Computed values

When monoclinic K3Dy2ErO6 (potassium dysprosium erbium oxide) (#12) is calculated with DFT-r2SCAN, the electron m* at 15° relative to the a–b plane normal is 0.66 m0 and the electron mass transverse to that direction is 0.67 m0. We ran DFT-r2SCAN on lithium barium technetium hydride (LiBa<sub>2</sub>TcH<sub>6</sub>) (P-3m1, No. 164) and found that its m<sub>e</sub>* in the ab plane is 1.3 m0 and its electron effective mass along the c axis is 1.3 m0. We ran r2SCAN+U on barium cobalt oxide (BaCo<sub>2</sub>O<sub>4</sub>) (Pmmn, No. 59) and found that its electron effective mass along the c axis is 0.84 m0, its electron effective mass along [010] is 0.99 m0 and its electron mass parallel to the a-axis is 1.7 m0. We ran r2SCAN+rVV10 on Rb3NbTe3Se (R3m) and found that its m<sub>e</sub>* in the ab plane is 0.94 m0 and its electron effective mass along the c axis is 1.8 m0. When NaSbBr<sub>4</sub> (C2, No. 5) is calculated with r2SCAN+rVV10, the electron effective mass along [010] is 0.32 m0, the m<sub>e</sub>* at 4° from c is 2.2 m0 and the electron eff. mass (4° off the (100) normal) is 26 m0. We ran r2SCAN+U on magnesium iron tin oxide (MgFeSnO<sub>4</sub>) (Imma, No. 74) and found that its electron effective mass along [010] is 0.34 m0, its electron effective mass along the c axis is 0.36 m0 and its electron mass parallel to the a-axis is 0.39 m0. We ran r2SCAN+rVV10 on C<sub>2</sub>H<sub>6</sub>KNO<sub>4</sub>S<sub>2</sub> (P2<sub>1</sub>/c, No. 14) and found that its electron m* at 6° relative to the a–b plane normal is 0.58 m0, its effective mass m<sub>n</sub>* for electrons 6° away from the a axis is 0.64 m0 and its electron effective mass along [010] is 0.83 m0. We ran r2SCAN+rVV10 on silver bismuth selenide (AgBiSe<sub>2</sub>) (R-3m, No. 166) and found that its m<sub>e</sub>* in the ab plane is 0.21 m0 and its electron effective mass along the c axis is 0.42 m0. We ran r2SCAN+rVV10 on C6H9BBr3P (P21/c) and found that its effective mass m<sub>n</sub>* for electrons 11° away from the a axis is 2.4 m0, its electron m* at 11° relative to the a–b plane normal is 8.4 m0 and its electron effective mass along [010] is 12 m0. When cesium thorium oxide (Cs<sub>4</sub>ThO<sub>4</sub>) (C2/m, No. 12) is calculated with r2SCAN+rVV10, the electron effective mass along [010] is 0.63 m0, the electron m* at 5° relative to the a–b plane normal is 0.65 m0 and the effective mass m<sub>n</sub>* for electrons 5° away from the a axis is 0.82 m0. When francium nickel iodide (Fr<sub>2</sub>NiI<sub>5</sub>) (I4mm, No. 107) is calculated with r2SCAN+U+rVV10, the m<sub>e</sub>* in the ab plane is 1.1 m0 and the electron effective mass along the c axis is 12 m0. When BaDyCuTe3 (Cmcm) is calculated with r2SCAN+rVV10, the electron mass parallel to the a-axis is 0.28 m0, the electron effective mass along [010] is 0.78 m0 and the electron effective mass along the c axis is 0.80 m0. When potassium yttrium protactinium sulfide (KYPaS<sub>4</sub>) (Imma, No. 74) is calculated with r2SCAN+rVV10, the electron mass parallel to the a-axis is 1.2 m0, the electron effective mass along [010] is 1.8 m0 and the electron effective mass along the c axis is 4.8 m0. We ran r2SCAN+rVV10 on BaGa2Br6 (R3) and found that its m<sub>e</sub>* in the ab plane is 1.0 m0 and its electron effective mass along the c axis is 3.1 m0. When gold indium sulfide (AuInS) (P2<sub>1</sub>/c, No. 14) is calculated with DFT-r2SCAN, the electron effective mass along [010] is 0.29 m0, the effective mass m<sub>n</sub>* for electrons 20° away from the a axis is 0.36 m0 and the electron m* at 20° relative to the a–b plane normal is 0.58 m0. When Ca5GeBr12 (C2/m) is calculated with r2SCAN+rVV10, the electron effective mass along [010] is 1.7 m0, the electron mass parallel to the a-axis is 1.7 m0 and the m<sub>e</sub>* (⊥ ab) is 13 m0. We ran DFT-r2SCAN on Dy<sub>2</sub>Te<sub>4</sub>O<sub>11</sub> (C2/c, No. 15) and found that its m<sub>e</sub>* at 10° from c is 1.5 m0, its electron effective mass along [010] is 2.5 m0 and its electron eff. mass (10° off the (100) normal) is 3.9 m0. We ran r2SCAN+rVV10 on cesium gold iodide (Cs<sub>2</sub>AuI<sub>4</sub>) (P4/mmm, No. 123) and found that its m<sub>e</sub>* in the ab plane is 0.76 m0 and its electron effective mass along the c axis is 19 m0. We ran r2SCAN+rVV10 on rubidium actinium neptunium selenide (Rb<sub>2</sub>AcNpSe<sub>4</sub>) (P2/m, No. 10) and found that its effective mass m<sub>n</sub>* for electrons 8° away from the a axis is 0.45 m0, its electron effective mass along [010] is 0.46 m0 and its electron m* at 8° relative to the a–b plane normal is 0.81 m0. We ran r2SCAN+rVV10 on Cs<sub>2</sub>TlSbO<sub>4</sub> (I-4, No. 82) and found that its m<sub>e</sub>* in the ab plane is 1.5 m0 and its electron effective mass along the c axis is 0.66 m0. We ran r2SCAN+U on SrMn<sub>3</sub>(P<sub>2</sub>O<sub>7</sub>)<sub>2</sub> (P2<sub>1</sub>/c, No. 14) and found that its effective mass m<sub>n</sub>* for electrons 7° away from the a axis is 0.47 m0, its electron m* at 7° relative to the a–b plane normal is 0.50 m0 and its electron effective mass along [010] is 0.52 m0. We ran DFT-r2SCAN on Ba<sub>3</sub>CaCuSi<sub>6</sub>O<sub>17</sub> (Ama2, No. 40) and found that its electron effective mass along the c axis is 35 m0 and its electron effective mass along [010] is 46 m0. We ran r2SCAN+rVV10 on C<sub>11</sub>H<sub>7</sub>N (P2<sub>1</sub>, No. 4) and found that its electron mass parallel to the a-axis is 2.2 m0, its electron effective mass along [010] is 6.0 m0 and its m<sub>e</sub>* (⊥ ab) is 8.2 m0. We ran DFT-r2SCAN on Dy<sub>3</sub>(SeO<sub>3</sub>)<sub>4</sub>F (P6<sub>3</sub>mc, No. 186) and found that its m<sub>e</sub>* in the ab plane is 21 m0 and its electron effective mass along the c axis is 5.0 m0. We ran DFT-r2SCAN on cadmium platinum plutonium oxide (Cd<sub>2</sub>PtPuO<sub>6</sub>) (C2/m, No. 12) and found that its electron effective mass along [010] is 23 m0 and its effective mass m<sub>n</sub>* for electrons 20° away from the a axis is 25 m0. When K3Tl3CoO8 (R-3m) is calculated with DFT-r2SCAN, the m<sub>e</sub>* in the ab plane is 0.56 m0 and the electron effective mass along the c axis is 2.3 m0. We ran r2SCAN+U+rVV10 on cadmium iron chloride (CdFeCl<sub>4</sub>) (I-4, No. 82) and found that its m<sub>e</sub>* in the ab plane is 1.7 m0 and its electron effective mass along the c axis is 1.0 m0. We ran r2SCAN+rVV10 on monoclinic Tl3Nd2SmSe6 (thallium neodymium samarium selenide) (#12) and found that its electron mass parallel to the a-axis is 0.50 m0, its electron effective mass along [010] is 0.51 m0 and its m<sub>e</sub>* (⊥ ab) is 4.7 m0. We ran DFT-r2SCAN on TaAsO4 (P-1) and found that its electron mass 9° off the [11−1] direction is 1.4 m0, its electron mass 14° off the [1−1−1] direction is 1.7 m0 and its electron mass 23° off the [111] direction is 2.9 m0. When NaSr2BiS4 (Imma) is calculated with r2SCAN+rVV10, the electron mass parallel to the a-axis is 0.19 m0, the electron effective mass along [010] is 0.57 m0 and the electron effective mass along the c axis is 1.9 m0. When NaPbBr<sub>2</sub>Cl (Cmcm, No. 63) is calculated with r2SCAN+rVV10, the electron mass parallel to the a-axis is 0.40 m0, the electron effective mass along the c axis is 0.50 m0 and the electron effective mass along [010] is 2.1 m0. When SiO<sub>2</sub> (C2/m, No. 12) is calculated with DFT-r2SCAN, the electron m* at 9° relative to the a–b plane normal is 0.57 m0, the effective mass m<sub>n</sub>* for electrons 9° away from the a axis is 0.60 m0 and the electron effective mass along [010] is 0.69 m0. Experiment gives SiO2 (amorphous) an electron mass of 0.5 m_e (film, tunnelling effective mass, thermally grown thin oxide, Fowler-Nordheim tunnelling).